## 2H-WSe2, zinc incorporated on the tungsten sublattice
DD-RSH-CAM results
shortest Zn–Se bond length, q = +1: 2.54 angstrom
off-center displacement of Zn (charge state +1): 0.25 angstrom
shortest Zn–Se bond length, q = 0: 2.58 angstrom
off-center displacement of Zn (charge state 0): 0.14 angstrom
shortest Zn–Se bond length, q = -1: 2.56 angstrom
off-center displacement of Zn (charge state -1): 0.12 angstrom